gas-phase intermediate on the protolysis route from Pt(CH3O)F5 + CH3OH to Pt(CH3O)2F4 + HF, triplet, whose only reacting bonds are the old Pt-F and the new H-F | ωB97X-D3(BJ) | F-H distance (additional bond between the two reactants): 1.58 Å | F-H Mayer bond order (additional bond between the two reactants): 0.15 | total Hirshfeld charge on the first reactant's atoms: -0.25 e | net spin population on the first reactant's atoms: 0.97
the transition state of the gas-phase oxidative addition RhCl(CO)2 + HF → RhHClF(CO)2, singlet path | ωB97X-D3(BJ) | F-H distance (breaking bond): 2.59 Å | F-H Mayer bond order (breaking bond): 0.00 | Rh-F distance (forming bond): 1.92 Å | Rh-F Mayer bond order (forming bond): 0.67 | Rh-H distance (forming bond): 1.58 Å | Rh-H Mayer bond order (forming bond): 0.64